Calculated properties

## subsurface interstitial B under the Al-terminated NiAl(100) surface, 1.5 B atoms/nm², most stable site 2.15 to 4.3 Å deep
RPBE on rescaled rev-vdW-DF2 geometries results
remark: the same calculation in rev-vdW-DF2 missed its lab check on pure metals; run without spin, though it may be magnetic
energy relative to B on the surface: 2.44 eV